Crystal	Symmetry	System	lab value	Method	Remark	Result
NbMoSe4	Pmma, orthorhombic	sheet, 2 layers	-	PBE+D3(BJ)	-	cleaving energy 0.65 J/m²
(001)-oriented ordered Sc0.5Al0.5N surface	I41/amd, tetragonal	8.4 Å film	-	LAK	-	EA 1.96 eV
LiBC5	Amm2, orthorhombic	-	-	DFT-PBE	-	cell parameter a 3.862 Å; b-axis lattice constant 7.646 Å; unit-cell parameter c 4.429 Å
WSeS	P-3m1, trigonal	sheet, 2 layers	-	PET-OMat-S+D3(BJ) (machine-learned potential)	-	cleaving energy 0.55 J/m²
Sc4HfZrO10	Amm2, orthorhombic	-	-	DFT (r2SCAN)	-	volumetric mass density 4.683 g/cc; mean nearest-neighbour (NN) spacing 2.043 Å; cell parameter a 10.51 Å; b-axis lattice constant 3.940 Å; unit-cell parameter c 10.44 Å; mean separation ⟨d⟩ between scandium and its 6 closest neighbors 2.131 Å
ordered Ge2.5Si0.5N4	I-4, tetragonal	-	-	PBE+D3(BJ)	-	calculated widest band gap in the vicinity of the Fermi level 2.007 eV; calculated HOMO-LUMO energy gap ΔEHL 2.007 eV
MgZn3O4	P3m1	-	-	DFT (LDA)	-	cell parameter a 3.213 Å; unit-cell parameter c 10.25 Å
GeSi2O6	C2, monoclinic	substitutional Sb on the Ge site, 1 in 4	-	HSE06@PBE	-	calculated widest band gap in the vicinity of the Fermi level 2.536 eV; calculated HOMO-LUMO energy gap ΔEHL 1.868 eV; cell spin magnetic moment 1 μ_B; largest local magnetic moment (spin contribution) 0.197 μ_B
(001)-oriented Ti2NbN3 surface	I4/mmm, tetragonal	19.4 Å film	-	DFT-PBE	-	vacuum work function 3.20 eV
thiospinel CuTi2S4	Fd-3m	-	-	DFT (r2SCAN)	doubtful	electronic DOS in a window of about ±0.4 eV centered on the Fermi energy 0.458 states/eV per atom
(010)-oriented TaNb2CN2 surface	Imm2, orthorhombic	4.4 Å film	-	PET-MAD-S 1.6 (machine-learned potential)	-	γ_surf 1.41 J/m²
1T-CrTe2	P-3m1, trigonal	-	-	rev-vdW-DF2	-	heat of formation -0.15 eV atom⁻¹
CdSbS2Cl	Pnma, orthorhombic	substitutional Se on the Cl site, 12.5% Se	-	DFT-PBE	-	calculated widest band gap in the vicinity of the Fermi level 1.510 eV; calculated HOMO-LUMO energy gap ΔEHL 0.000 eV
(010)-oriented PdNiSi2 surface	Pmn21, orthorhombic	16.1 Å film	-	WC	-	electronic DOS in a window of about ±0.2 eV centered on the Fermi energy 0.395 states/eV per atom
Li2CO3	C2/m, monoclinic	-	-	r2SCAN+D3(BJ)	-	average electron effective mass 1.73 m0
Bi2Sb4Se6Te3	C2/m, monoclinic	sheet, 1 layer	-	r2SCAN+D3(BJ)	-	EA 4.56 eV
TiIrO4	Pmmm, orthorhombic	substitutional F on the O site (next to 1 Ir and 2 Ti), 1 in 16	-	DFT-PBE	-	cell parameter a 3.108 Å; b-axis lattice constant 6.438 Å; unit-cell parameter c 6.565 Å; average nearest-neighbor distance at the 3-coordinate dopant site 2.101 Å; ΔV/V (per-atom volumes) 0.798 %
Ga5Sb2P2As	P1, triclinic	-	-	DFT-PBE	-	average electron effective mass 0.03 m0
NiGa2S4	C2/m	neutral Ga interstitial, 28-atom cell, from the pure elements	-	DFT-PBEsol	doubtful: it includes the strain energy of another functional's geometry	formation enthalpy 0.36 eV
(11-20)-oriented SrIn2P2 surface	P63/mmc, hexagonal	4.1 Å film	-	DFT-PBEsol	-	mean nearest-neighbour (NN) spacing 2.572 Å; slab thickness d between the centres of the outermost atoms 2.090 Å; minimum distance between any two atoms 2.484 Å
Si2GeSn	P3m1	(11-20) surface, 4.1 Å film, hydrogen-capped	-	DFT-PBEsol	-	VBM depth below vacuum 5.44 eV
Mg2SeS	P4/mmm	-	-	DFT-PBE	-	total (electronic + ionic) dielectric constant 21.0
(001)-oriented CdSe2O5 surface	C2/c, monoclinic	7.8 Å film	-	PBEsol+D3	-	EA 3.52 eV
hcp Ti	-	neutral vacancy, under +2.4% of biaxial strain in the (0001) plane, 36-atom cell	-	DFT-PBE	-	average outward displacement of the defect's nearest neighbors -0.022 Å; maximum change in position of a host atom 0.053 Å
HfTaSe4	P2/m, monoclinic	sheet, 1 layer	-	vdW-DF-cx	-	vacuum work function 5.00 eV
Ge6Te5S	-	sheet	-	PW91	-	VBM depth below vacuum 4.38 eV
(10-10)-oriented MoC surface	P63/mmc, hexagonal	10.0 Å film	MoC (phase not stated): work function 3.8 eV	DFT-PBE	-	vacuum work function 4.44 eV
AgAu3As4O12	C2, monoclinic	-	-	PBE+D3	doubtful: it includes the strain energy of another functional's geometry	heat of formation -0.66 eV atom⁻¹
CoNi	R-3m, rhombohedral	-	-	MEAM (force field)	-	mean atomic volume 11.0 Å³ per atom
(010)-oriented RuGeO4 surface	Cmmm, orthorhombic	12.7 Å film	-	DFT-PBEsol	-	electronic DOS in a window of about ±0.2 eV centered on the Fermi energy 0.528 states/eV per atom
VSnSe4	C2/m, monoclinic	sheet, 2 layers	-	DFT (r2SCAN)	doubtful	vacuum work function 5.73 eV
PbSnSSe	R3m	-	-	DFT (LDA)	-	mean atomic volume 25.0 Å³ per atom